According to PBEsol+DMFT, Cr5Pb (space group Cmmm) (on the lattice of V5Pb) has a largest long-lived d-shell local moment in the paramagnetic state of 1.770 Bohr magnetons, a largest instantaneous d-shell magnetic moment of 2.698 Bohr magnetons and a m*/m_band of 2.438.
According to PBEsol+DMFT, D022 niobium trialuminide (-0.5% strain applied along the [100] axis) has a largest long-lived d-shell local moment in the paramagnetic state of 0.065 Bohr magnetons, a largest instantaneous d-shell magnetic moment of 1.702 Bohr magnetons and a m*/m_band of 1.087.